First-principles data

At the r²SCAN level, GdMoO4Cl (#12) shows a high-frequency edge of the phonon DOS of 993 cm⁻¹, a highest LO phonon frequency at Γ of 990 cm⁻¹, an average phonon wavenumber of 327 cm⁻¹, a Debye temperature from the first moment of the phonon density of states of 627 K, a largest gap in the vibrational density of states (VDOS) of 342 cm⁻¹ and a ZPE of 60.8 meV atom⁻¹.
At the r²SCAN level, Gd3NbO7 (C2221) shows a high-frequency edge of the phonon DOS of 842 cm⁻¹, a highest LO phonon frequency at Γ of 842 cm⁻¹, an average phonon wavenumber of 314 cm⁻¹, a Debye temperature from the first moment of the phonon density of states of 603 K, a largest gap in the vibrational density of states (VDOS) of 36 cm⁻¹ and a ZPE of 58.5 meV atom⁻¹.
According to r²SCAN, lithium niobate-type ZnGeO3 has a high-frequency edge of the phonon DOS of 751 cm⁻¹, an average phonon wavenumber of 380 cm⁻¹, a Debye temperature from the first moment of the phonon density of states of 730 K, a largest gap in the vibrational density of states (VDOS) of 19 cm⁻¹, a ZPE of 70.8 meV atom⁻¹ and a heat capacity per unit mass at constant volume and 298 K of 0.499 J/(g K).
At the r2SCAN+rVV10 level, MgGaAlTe3Se (#1) shows a high-frequency edge of the phonon DOS of 357 cm⁻¹, a highest LO phonon frequency at Γ of 356 cm⁻¹, an average phonon wavenumber of 161 cm⁻¹, a Debye temperature from the first moment of the phonon density of states of 310 K, a largest gap in the vibrational density of states (VDOS) of 42 cm⁻¹ and a ZPE of 30.0 meV atom⁻¹.
At the r²SCAN level, chalcopyrite BeSiAs2 (#122) shows a high-frequency edge of the phonon DOS of 555 cm⁻¹, an average phonon wavenumber of 304 cm⁻¹, a Debye temperature from the first moment of the phonon density of states of 583 K, a largest gap in the vibrational density of states (VDOS) of 144 cm⁻¹, a ZPE of 56.5 meV atom⁻¹ and a heat capacity per unit mass at constant volume and 298 K of 0.435 J/(g K).
According to r2SCAN+rVV10, KPb2(CO3)2F (#194) has a high-frequency edge of the phonon DOS of 1511 cm⁻¹, a highest LO phonon frequency at Γ of 1511 cm⁻¹, an average phonon wavenumber of 442 cm⁻¹, a Debye temperature from the first moment of the phonon density of states of 848 K, a largest gap in the vibrational density of states (VDOS) of 327 cm⁻¹ and a ZPE of 82.2 meV atom⁻¹.
At the r²SCAN level, rhombohedral LaCuO3 shows a high-frequency edge of the phonon DOS of 606 cm⁻¹, an average phonon wavenumber of 301 cm⁻¹, a Debye temperature from the first moment of the phonon density of states of 578 K, a largest gap in the vibrational density of states (VDOS) of 0 cm⁻¹, a ZPE of 56.0 meV atom⁻¹ and a heat capacity per unit mass at constant volume and 298 K of 0.409 J/(g K).
According to r2SCAN+rVV10, Hg4Te3Se (Pmn21) (remark: may be too low, without LO-TO splitting) has a high-frequency edge of the phonon DOS of 165 cm⁻¹.
At the r2SCAN+rVV10 level, TeS (#19) shows a high-frequency edge of the phonon DOS of 346 cm⁻¹, a highest LO phonon frequency at Γ of 345 cm⁻¹, an average phonon wavenumber of 154 cm⁻¹, a Debye temperature from the first moment of the phonon density of states of 295 K, a largest gap in the vibrational density of states (VDOS) of 51 cm⁻¹ and a ZPE of 28.6 meV atom⁻¹.
According to r²SCAN, YZn12 (#139) has a high-frequency edge of the phonon DOS of 282 cm⁻¹, an average phonon wavenumber of 137 cm⁻¹, a Debye temperature from the first moment of the phonon density of states of 262 K, a largest gap in the vibrational density of states (VDOS) of 0 cm⁻¹, a ZPE of 25.4 meV atom⁻¹ and a heat capacity per unit mass at constant volume and 298 K of 0.356 J/(g K).
According to r2SCAN+U, ZnNi9O10 (P-1) has a high-frequency edge of the phonon DOS of 569 cm⁻¹, a highest LO phonon frequency at Γ of 569 cm⁻¹, an average phonon wavenumber of 319 cm⁻¹, a Debye temperature from the first moment of the phonon density of states of 613 K, a largest gap in the vibrational density of states (VDOS) of 0 cm⁻¹ and a ZPE of 59.4 meV atom⁻¹.
At the r²SCAN level, La3WO6(BO3) (#173) shows a high-frequency edge of the phonon DOS of 1321 cm⁻¹, a highest LO phonon frequency at Γ of 1321 cm⁻¹, an average phonon wavenumber of 388 cm⁻¹, a Debye temperature from the first moment of the phonon density of states of 744 K, a largest gap in the vibrational density of states (VDOS) of 309 cm⁻¹ and a ZPE of 72.1 meV atom⁻¹.
According to r2SCAN+rVV10, BaCa2SbP (#99) has a high-frequency edge of the phonon DOS of 351 cm⁻¹, a highest LO phonon frequency at Γ of 351 cm⁻¹, an average phonon wavenumber of 146 cm⁻¹, a Debye temperature from the first moment of the phonon density of states of 280 K, a largest gap in the vibrational density of states (VDOS) of 0 cm⁻¹ and a ZPE of 27.2 meV atom⁻¹.
At the r2SCAN+U level, Ba2FeNbO6 (#225) shows a high-frequency edge of the phonon DOS of 771 cm⁻¹, an average phonon wavenumber of 298 cm⁻¹, a Debye temperature from the first moment of the phonon density of states of 572 K, a largest gap in the vibrational density of states (VDOS) of 139 cm⁻¹, a ZPE of 55.5 meV atom⁻¹ and a heat capacity per unit mass at constant volume and 298 K of 0.395 J/(g K).
At the r²SCAN level, Ag2BiAlS4 (#31) shows a high-frequency edge of the phonon DOS of 483 cm⁻¹, a highest LO phonon frequency at Γ of 482 cm⁻¹, an average phonon wavenumber of 183 cm⁻¹, a Debye temperature from the first moment of the phonon density of states of 351 K, a largest gap in the vibrational density of states (VDOS) of 60 cm⁻¹ and a ZPE of 34.1 meV atom⁻¹.
According to r²SCAN, Ba2AgTeO6 (I4/m) has a high-frequency edge of the phonon DOS of 670 cm⁻¹, an average phonon wavenumber of 280 cm⁻¹, a Debye temperature from the first moment of the phonon density of states of 538 K, a largest gap in the vibrational density of states (VDOS) of 92 cm⁻¹, a ZPE of 52.1 meV atom⁻¹ and a heat capacity per unit mass at constant volume and 298 K of 0.342 J/(g K).